DFT (r2SCAN) run on CuMnNbS4 (space group Imma) finished: 3d orbital population per Cu atom (occupied states) = 9.6, band center ε_3d − E_F of occupied Cu states = -2.47 eV, 3d orbital population per Mn atom (occupied states) = 5.3, band center ε_3d − E_F of occupied Mn states = -3.34 eV, 4d orbital population per Nb atom (occupied states) = 3.8, 3p orbital population per S atom (occupied states) = 4.7
DFT (r2SCAN) run on SrB₂Se₄ (space group Cc, monoclinic) finished: electron effective mass along an axis tilted 11 degrees from [101̄] = 0.77 mₑ, electron effective mass along an axis tilted 16 degrees from [101] = 1.7 mₑ, electron effective mass m_e* along the b direction = 1.9 mₑ
DFT (r2SCAN) run on ScZnGaGe (space group Pmmm) finished: real dielectric function ε_1(633 nm) = -12, imaginary part of the dielectric constant at a wavelength of 633 nm = 29
hybrid DFT (HSE06) run on LiPuF₄ (lithium plutonium fluoride) (space group I4₁/a, tetragonal) finished: calculated direct gap E_g^dir = 3.72 eV
DFT (r2SCAN) run on InSc₄N₂S (space group P6̄m2, hexagonal) finished: CIELAB lightness L* = 69, CIE a* = 1, b* value = 3, CIELAB chroma C* = 3
DFT (r2SCAN) run on CeRuIn₅ intermetallic (space group P4/mmm, tetragonal) finished: mean Bader charge on cerium atoms = 1.22 e, mean Bader charge on ruthenium atoms = -0.90 e, mean Bader charge on indium atoms = -0.06 e
DFT (r2SCAN) run on Sc₃RuPt₂ intermetallic (space group P4/mmm, tetragonal) finished: interband ε_2 at 3 eV = 9.6, interband ε_2 at 5 eV = 14
r2SCAN+U run on MnSn2TeO8 (space group Cmmm) finished: 5s orbital population per Te atom (occupied states) = 0.7, band center ε_5s − E_F of occupied Te states = -12.20 eV, 5p orbital population per Te atom (occupied states) = 1.3, band center ε_5p − E_F of occupied Te states = -8.06 eV, 2p orbital population per O atom (occupied states) = 5.0, band center ε_2p − E_F of occupied O states = -4.79 eV